Task: estimate the RPBE result for the Σ5 (310)[001] symmetric tilt coincidence-site-lattice boundary in CsCl-type IrAl with Cu occupying the Al site (one solute atom per 0.85 nm²) (remark: not checked against measurements).
Answer: lowest segregation energy, referenced to a substitutional site in bulk IrAl (negative values favour segregation) -0.06 eV

Task: estimate the RPBE result for S substituting for Al at the metastable form of the coincidence interface of IrAl(110) with O-terminated α-quartz SiO2(0001) (one solute atom per 1.27 nm², matched at 10:6 surface cells, rotated by 0°, SiO2 strained by 1.4% and -0.6%) (remark: not checked against measurements; an idealized interface, with no sites tried inside the SiO2; the partner has distorted; the clean interface may be only metastable; the solute relaxes over 1 Å off that site).
Answer: lowest segregation energy, referenced to a substitutional site in bulk IrAl (negative values favour segregation) -2.96 eV